compound & case & functional & remark & result \\
\hline
amorphous mixed oxide of indium, gallium and zinc in the atomic proportions 1:1:4 & O atom (bonded to 1 In and 3 Zn at 1.95 to 2.23 Å), sample 3, generated by quenching, no defect introduced & LAK on r2SCAN geometries & such values missed their lab check; a learned potential made the glass & ¹⁷O NMR quadrupolar coupling parameter C_Q -1.97 MHz \\
Sc atom occupying one Al site at a Σ11 (113)/[1-10] symmetric tilt grain boundary in Cu3Au-type Al$_{3}$Sc & substituting on the most compressed Al site, one antisite atom per 1.11 nm² & r²SCAN & not checked against measurements & impurity segregation energy with respect to a substitutional lattice site in bulk Al$_{3}$Sc (negative if bound) 0.07 eV \\
gas-phase reaction GaCl2(O2CH) → GaHCl2 + CO2 & - & transition-state theory on PBE0-D3(BJ) & not checked against measurements & log10(k∞/s⁻¹) at 200 °C -3.4; log10(k∞/s⁻¹) at 300 °C -0.4; log10(k∞/s⁻¹) at 400 °C 1.7 \\
an isolated pair of neutral Be and Ni atoms & lowest electronic state found, the interaction energy over the bare nuclei's repulsion & scalar-relativistic r2SCAN & not checked against measurements & screening function φ(1.4 Å) 0.000187; screening function φ(1.5 Å) -0.000650; screening function φ(1.6 Å) -0.00120 \\